First-principles data

Task: estimate the SCAN+rVV10 result for CdKSbBr5Cl [P1].
Answer: computed energy gap 3.21 eV

Task: estimate the hybrid DFT (HSE06) result for GaNi2Sb [P-6m2].
Answer: computed energy gap 0.00 eV

Task: estimate the hybrid DFT (HSE06) result for SnAu2GeTe4 [Fmm2].
Answer: computed energy gap 0.00 eV

Q: What does hybrid DFT (HSE06) give for lithium scandate (LiScO2) [I-42d]?
A: The computed energy gap is 6.29 eV.

Task: estimate the HSE12 result for BaSr2Cu3O6 [C2/m].
Answer: computed energy gap 0.00 eV

Q: What does r2SCAN+D3(BJ) give for LaInGe [C2/m]?
A: The computed energy gap is 0.00 eV.

When In0.25Ga0.75As (alloy, F-43m) is measured, the band gap is 1.18 eV (film, strained on GaAs, optical measurement).
Q: What does SG4 give for InGa3As4 [P-43m]?
A: The computed energy gap is 0.16 eV.

Q: What does M11 give for CaMg2P2 [P-3m1]?
A: The computed energy gap is 6.30 eV.

Task: estimate the DFT (r2SCAN) result for Na2CsSbSeS3 [Cm].
Answer: computed energy gap 2.52 eV

Q: What does PBEsol0 give for SnHgAg2S2Se2 [Fmm2] (biaxial ε_∥ = -2.4%, (001) plane)?
A: The computed energy gap is 1.12 eV.

Task: estimate the hybrid DFT (HSE06) result for PbGe3 [P-4m2].
Answer: computed energy gap 0.00 eV

Q: What does hybrid DFT (HSE06) give for InRb2KCl6 [R-3] (lattice parameters set to Cs2KInCl6 values)?
A: The computed energy gap is 5.10 eV.